Simulation summary

We ran r2SCAN meta-GGA on orthorhombic hafnium titanium nitride HfTi₃N₄ [Cmmm] and found that its shear modulus is 190 GPa and its Young's modulus is 467 GPa.
We ran r2SCAN meta-GGA on orthorhombic SrHfO₃ [Pnma] and found that its shear modulus is 97 GPa and its Young's modulus is 243 GPa. Measurements on SrHfO3 (Pnma) find a shear modulus of 87.9 GPa (orthorhombic perovskite, ceramic, 298 K, 91% dense, ultrasonic pulse-echo) and a Young's modulus of 194 GPa (perovskite).